- tetragonal TiMn₂Ga₅ (I4/mmm): optB88-vdW total magnetic moment per atom 0.64 Bohr magnetons per atom
- monoclinic TaCr₂MnO₈ (Cm): HSE03 total magnetic moment per atom 0.67 Bohr magnetons per atom
- rhombohedral CdCrF₆ (R-3), same cell size and shape as CdMoF₆: r2SCAN meta-GGA total magnetic moment per atom 0.25 Bohr magnetons per atom
- hexagonal Sc₃Ti₃FeBiSb (P-62m): DFT (PBEsol) total magnetic moment per atom 0.24 Bohr magnetons per atom
- Mn3Co4Al (Cmmm), +2.25% biaxial strain in the (001) plane: DFT (PBEsol) total magnetic moment per atom 1.51 Bohr magnetons per atom
- tetragonal Co₂Ag₃Al₃ (P4/mmm): SCAN+rVV10 total magnetic moment per atom 0.28 Bohr magnetons per atom
- orthorhombic Co₅Ge₃ (Cmmm), (010) biaxial strain, ε = +2.4%: r2SCAN meta-GGA total magnetic moment per atom 0.28 Bohr magnetons per atom
- monoclinic IrAu₅ (C2/m): HSE06 hybrid DFT total magnetic moment per atom 0.14 Bohr magnetons per atom
- MnNi3 (P63/mmc): r2SCAN meta-GGA total magnetic moment per atom 1.45 Bohr magnetons per atom [measured: Ni0.75Mn0.25 (Pm-3m): saturation moment per atom = 1.02 μB (atomically ordered)]
- monoclinic C₄H₈CuN₂O₄ (P2₁/c): MN15 total magnetic moment per atom 0.05 Bohr magnetons per atom
- trigonal Hf₂SnV₂Se₁₀ (P-3m1): HSEsol total magnetic moment per atom 0.13 Bohr magnetons per atom
- tetragonal Fe₂PtNiN (P4/mmm), under 10 GPa pressure: HSE06 hybrid DFT total magnetic moment per atom 1.38 Bohr magnetons per atom